First-principles data

## Y₂Ge in R3̄m
PBEsol results
DOS within ~0.2 eV of E_F: 1.116 states/eV per atom
mean magnitude of the group velocity on the Fermi surface: 2.377 10⁵ m/s

## SrIrCuZn in R3m
HSE06 results
DOS within ~0.2 eV of E_F: 0.347 states/eV per atom
mean magnitude of the group velocity on the Fermi surface: 6.097 10⁵ m/s

## HfTaNi4Si4 in Cmmm, at 15 GPa
HSE06 results
DOS within ~0.2 eV of E_F: 0.326 states/eV per atom

## CaAg₂GaS₄ in I4̄2m
vdW-DF3-opt2 results
DOS within ~0.2 eV of E_F: 0.274 states/eV per atom

## YLaPdCu in F4̄3m
r2SCAN+D3(BJ)-ATM results
DOS within ~0.2 eV of E_F: 0.689 states/eV per atom
mean magnitude of the group velocity on the Fermi surface: 4.693 10⁵ m/s

## CrTiCoSi in F4̄3m, at the lattice parameters of CrMnCoSi
WC results
DOS within ~0.2 eV of E_F: 0.989 states/eV per atom
mean magnitude of the group velocity on the Fermi surface: 1.491 10⁵ m/s
spin polarization near the Fermi level: -81.43 %
largest local spin magnetic moment μ_spin: 0.653 Bohr magnetons

## La₂Ag₂SbP in P6̄m2
revTPSS results
DOS within ~0.2 eV of E_F: 0.870 states/eV per atom

## Zr₂PdAl₃ in R3̄m, under uniaxial strain of -1.5% in the [11̄00] direction
PBEsol results
DOS within ~0.2 eV of E_F: 0.998 states/eV per atom
ΔE vs. the undeformed cell: 2.508 meV atom⁻¹
axial stress under uniaxial loading (tensile positive): -3.185 GPa

## CdP2 in P63/mmc
WC results
DOS within ~0.2 eV of E_F: 0.122 states/eV per atom

## ScZrRuAu in P4mm, on the lattice of ScZrRuRh
HSE12 results
DOS within ~0.2 eV of E_F: 0.412 states/eV per atom

## VMo in Cmmm
PBEsol results
DOS within ~0.2 eV of E_F: 0.849 states/eV per atom
mean magnitude of the group velocity on the Fermi surface: 5.312 10⁵ m/s
direction-averaged Drude plasma frequency: 7.512 eV
directionally averaged resistivity–mean free path product: 5.992 10⁻¹⁶ Ω m²

## PtPd3 in P-6m2
r2SCAN results
DOS within ~0.2 eV of E_F: 1.947 states/eV per atom
mean magnitude of the group velocity on the Fermi surface: 2.621 10⁵ m/s
direction-averaged Drude plasma frequency: 5.870 eV
free-carrier plasma energy in the ab plane: 6.576 eV
c-axis Drude plasma frequency: 4.106 eV
directionally averaged resistivity–mean free path product: 5.056 10⁻¹⁶ Ω m²

## WV2C3 in Amm2
r2SCAN+rVV10 results
DOS within ~0.2 eV of E_F: 0.478 states/eV per atom
spin polarization near the Fermi level: -27.60 %
largest local spin magnetic moment μ_spin: 0.628 Bohr magnetons

## MgPd2Zn in Cmmm
r2SCAN results
DOS within ~0.2 eV of E_F: 0.280 states/eV per atom
mean magnitude of the group velocity on the Fermi surface: 8.468 10⁵ m/s
direction-averaged Drude plasma frequency: 6.989 eV
directionally averaged resistivity–mean free path product: 11.57 10⁻¹⁶ Ω m²

## Y₂C (diyttrium carbide) in P3̄m1
AM05 results
DOS within ~0.2 eV of E_F: 1.004 states/eV per atom
mean magnitude of the group velocity on the Fermi surface: 2.264 10⁵ m/s

## Ta₃Ru in Fm3̄m
r2SCAN results
DOS within ~0.2 eV of E_F: 0.592 states/eV per atom
mean magnitude of the group velocity on the Fermi surface: 5.192 10⁵ m/s
direction-averaged Drude plasma frequency: 5.779 eV
directionally averaged resistivity–mean free path product: 10.23 10⁻¹⁶ Ω m²

## VPbO₂ in R3̄m, +2% uniaxial deformation along [112̄0], cell otherwise fixed
PBEsol results
DOS within ~0.2 eV of E_F: 0.952 states/eV per atom
mean magnitude of the group velocity on the Fermi surface: 2.225 10⁵ m/s
spin polarization near the Fermi level: 89.82 %
largest local spin magnetic moment μ_spin: 1.494 Bohr magnetons
ΔE vs. the undeformed cell: 2.243 meV atom⁻¹
axial stress under uniaxial loading (tensile positive): 3.153 GPa

## PtAu₂Al in I4̄m2
PBEsol results
DOS within ~0.2 eV of E_F: 0.291 states/eV per atom
mean magnitude of the group velocity on the Fermi surface: 8.941 10⁵ m/s

## MnFe2Si in Fm-3m, -1.5% uniaxial strain along [001]
PBEsol results
DOS within ~0.2 eV of E_F: 0.949 states/eV per atom
mean magnitude of the group velocity on the Fermi surface: 1.361 10⁵ m/s
spin polarization near the Fermi level: 97.74 %
largest local spin magnetic moment μ_spin: 2.395 Bohr magnetons
ΔE vs. the undeformed cell: -0.066 meV atom⁻¹
axial stress under uniaxial loading (tensile positive): -0.757 GPa

## LaScGa₂ in P4/mmm, under uniaxial strain of -0.5% in the [001] direction
HISS results
DOS within ~0.2 eV of E_F: 0.440 states/eV per atom
mean magnitude of the group velocity on the Fermi surface: 5.276 10⁵ m/s

## W₄Al₃ in I4/mmm
LDA results
DOS within ~0.2 eV of E_F: 0.488 states/eV per atom

## Y₂RuCo₃ in R3̄m, at the lattice parameters of Sc₂RuCo₃
r2SCAN results
DOS within ~0.2 eV of E_F: 0.858 states/eV per atom
spin polarization near the Fermi level: -32.79 %
largest local spin magnetic moment μ_spin: 1.450 Bohr magnetons

## V₅Pd in P4/mmm, at the lattice parameters of Ti₅Pd
PBEsol+SOC results
DOS within ~0.2 eV of E_F: 1.391 states/eV per atom

## VPd2 in Immm, -2.4% uniaxial strain along [001], other dimensions held
HSE12s results
DOS within ~0.2 eV of E_F: 0.620 states/eV per atom
mean magnitude of the group velocity on the Fermi surface: 5.378 10⁵ m/s
ΔE vs. the undeformed cell: 8.126 meV atom⁻¹
axial stress under uniaxial loading (tensile positive): -8.203 GPa